Calculated properties

Q: What does PBE give for the (11-20) surface of A-type Y2O3 (space group P-3m1) (5.5 Å film)?
A: The ionization potential is 3.79 eV.

Task: estimate the PBE result for SnGeO₄ (100) (space group #65) (thickness t = 6.5 Å).
Answer: surface energy 0.79 J/m2

Q: What does r2SCAN give for cubic zirconium nitride (001) (thickness t = 15.9 Å)?
A: The work function is 2.12 eV.
When ZrN (Fm-3m) is measured, the work function is 3.9 eV.

Task: estimate the PBE result for Ni3AgCu2Sn2 (space group Cmmm).
Answer: density of states within about 0.4 eV of the Fermi level 0.514 states/eV per atom